DFT results

1. GaSnTaO6 (space group P312): r²SCAN+rVV10 mass density 7.91 g cm⁻³, energy relative to competing phases 77 meV/atom, cohesive energy of the solid 5.95 eV per atom
2. K2CoO3 (space group Cmce): DFT (r2SCAN) mass density 3.03 g cm⁻³, energy relative to competing phases -26 meV/atom, cohesive energy of the solid 3.99 eV per atom
3. Cu2NbO4F (space group P2_1/c): DFT (r2SCAN) mass density 5.34 g cm⁻³, energy relative to competing phases 32 meV/atom, cohesive energy of the solid 5.21 eV per atom
4. Mn2FeSbO6 (space group R3): r²SCAN+U mass density 5.58 g cm⁻³, energy relative to competing phases -17 meV/atom; vs observed: Mn2FeSbO6 (ilmenite type, R-3): density = 5.63 g/cm³
5. PtAl4Ge5 (space group P-4m2): DFT (r2SCAN) mass density 5.41 g cm⁻³, energy relative to competing phases 101 meV/atom, cohesive energy of the solid 4.15 eV per atom, total DOS at the Fermi energy 0.28 per eV per atom
6. BaPrZnSbO6 (space group Pc): DFT (r2SCAN) mass density 7.04 g cm⁻³, energy relative to competing phases 25 meV/atom
7. VWN3 (space group P2_1/c): DFT (r2SCAN) mass density 9.43 g cm⁻³, energy relative to competing phases 49 meV/atom, cohesive energy of the solid 6.18 eV per atom, total DOS at the Fermi energy 0.22 per eV per atom
8. Ca3ZrO5 (space group P6_3/mmc): DFT (r2SCAN) mass density 4.19 g cm⁻³, energy relative to competing phases 216 meV/atom, cohesive energy of the solid 6.12 eV per atom
9. ZrSnW2N6 (space group P2_1/c): r²SCAN+rVV10 mass density 8.66 g cm⁻³, energy relative to competing phases 62 meV/atom, cohesive energy of the solid 6.20 eV per atom
10. Cs2MnVSe4 (space group P4222): r²SCAN+rVV10 mass density 4.47 g cm⁻³, energy relative to competing phases 68 meV/atom, cohesive energy of the solid 3.75 eV per atom
11. CaPd4Ga3 (space group P63/mmc): DFT (r2SCAN) mass density 8.39 g cm⁻³, energy relative to competing phases 81 meV/atom, cohesive energy of the solid 4.07 eV per atom, total DOS at the Fermi energy 0.42 per eV per atom
12. SiN2O7 (space group P-1): r²SCAN+rVV10 mass density 2.17 g cm⁻³, energy relative to competing phases 21 meV/atom, cohesive energy of the solid 4.48 eV per atom